Calculated properties

We ran r²SCAN+SOC on intermetallic WRu12 [No. 204] and found that its density of states within about 0.4 eV of the Fermi level is 1.085 states/eV per atom. When the point defect As_{Si} in Y2Pd5Si2 (yttrium palladium silicide) [No. 123] (substituted fraction x = 1/8) is calculated with PBEsol, the density of states within about 0.4 eV of the Fermi level is 0.328 states/eV per atom. We ran PBEsol on the point defect Pb_{As} (4-fold site) in La2Rh4NiAs3 (lanthanum rhodium nickel arsenide) [No. 21] (substituted fraction x = 1/9) (remark: doubtful: it relaxed to a cell whose proportions differ from the given one's by over 8%) and found that its density of states within about 0.4 eV of the Fermi level is 0.807 states/eV per atom, its net spin moment of the cell is 0.000 μB and its largest spin moment on one atom is 0.000 μB. We ran r2SCAN on the point defect Zn_{Ag} in intermetallic Hf2AgCu [No. 99] (substituted fraction x = 1/8) and found that its density of states within about 0.4 eV of the Fermi level is 0.480 states/eV per atom. When W2LaSi2C [No. 123] is calculated with HSE06, the density of states within about 0.4 eV of the Fermi level is 0.308 states/eV per atom. We ran HSEsol on the point defect Au_{Pt} in intermetallic CaYPt2 [No. 225] (substituted fraction x = 1/16) and found that its density of states within about 0.4 eV of the Fermi level is 0.384 states/eV per atom. We ran r2SCAN on the point defect Ca_{Mg} in intermetallic Mg2LaPt2 [No. 10] (substituted fraction x = 1/12) and found that its density of states within about 0.4 eV of the Fermi level is 0.527 states/eV per atom. We ran PBEsol on a neutral Ti vacancy in TiRhCo2 [P4/mmm] (32-atom cell) and found that its density of states within about 0.4 eV of the Fermi level is 1.385 states/eV per atom, its spin polarisation near the Fermi level is -14.94 %, its net spin moment of the cell is 7.041 μB and its largest spin moment on one atom is 0.639 μB. When the neutral point defect V_{Pd} in CaCoPdGe2 (calcium cobalt palladium germanide) [No. 119] (simulation box of 25 atoms) is calculated with optPBE-vdW, the density of states within about 0.4 eV of the Fermi level is 0.627 states/eV per atom, the spin polarisation near the Fermi level is -1.24 %, the net spin moment of the cell is 2.55 μB and the largest spin moment on one atom is 0.817 μB. When Ga substituting for Al (6-fold site) in Y3Ag2Al7 [C2/m] (1 in 21) is calculated with r²SCAN+SOC, the density of states within about 0.4 eV of the Fermi level is 0.336 states/eV per atom. We ran r²SCAN+D3(BJ) on a neutral Y-on-Au antisite (site 2 of 2) in YRhAu2 [I-4m2] (32-atom cell) and found that its density of states within about 0.4 eV of the Fermi level is 0.389 states/eV per atom. When the neutral point defect V_{Se} (site 2 of 8) in TaNbW2Se8 (tantalum niobium tungsten selenide) [No. 156] (simulation box of 36 atoms) is calculated with rVV10, the density of states within about 0.4 eV of the Fermi level is 0.432 states/eV per atom. When TiCoNi2Si2 (titanium cobalt nickel silicide) [No. 11] is calculated with LDA, the density of states within about 0.4 eV of the Fermi level is 0.681 states/eV per atom. When Cr substituting for Mo in TaW6Mo [Cmmm] (1 in 4) is calculated with r2SCAN, the density of states within about 0.4 eV of the Fermi level is 0.387 states/eV per atom. When the neutral point defect v_{Ta} (next to 1 Au, 3 Ta and 12 V) in intermetallic Ta3V8Au [No. 156] (simulation box of 36 atoms) is calculated with r2SCAN, the density of states within about 0.4 eV of the Fermi level is 1.016 states/eV per atom. When the point defect Te_{Se} (6-fold site) in Nb3Se4 (niobium selenide) [No. 176] (substituted fraction x = 1/24) is calculated with r²SCAN+SOC, the density of states within about 0.4 eV of the Fermi level is 0.425 states/eV per atom. When the neutral point defect v_{Hf} in HfTaV2Ge2 (hafnium tantalum vanadium germanide) [No. 99] (simulation box of 24 atoms) is calculated with r²SCAN+SOC, the density of states within about 0.4 eV of the Fermi level is 0.500 states/eV per atom. When YAsO [No. 8] is calculated with PBEsol, the density of states within about 0.4 eV of the Fermi level is 0.152 states/eV per atom. When intermetallic CaMg6Cu6 [No. 12] is calculated with HSE06, the density of states within about 0.4 eV of the Fermi level is 0.342 states/eV per atom. When Mg substituting for Ag in Ba2AgZn4Ge3 [P-4m2] (1 in 4) is calculated with PBEsol, the density of states within about 0.4 eV of the Fermi level is 0.340 states/eV per atom. When the neutral point defect Pt_{Si} in Zr2PtSi2 (zirconium platinum silicide) [No. 71] (simulation box of 35 atoms) is calculated with rMS-RPBEl, the density of states within about 0.4 eV of the Fermi level is 0.531 states/eV per atom. We ran PBEsol on Al2AsSb [R-3m] and found that its density of states within about 0.4 eV of the Fermi level is 0.348 states/eV per atom. We ran r²SCAN+rVV10+SOC on the point defect Se_{Te} (8-fold site) in Y7Co2Te2 (yttrium cobalt telluride) [No. 44] (substituted fraction x = 1/6) and found that its density of states within about 0.4 eV of the Fermi level is 0.844 states/eV per atom. We ran r²SCAN+SOC on Ti7Bi [I4/mmm] and found that its density of states within about 0.4 eV of the Fermi level is 1.212 states/eV per atom.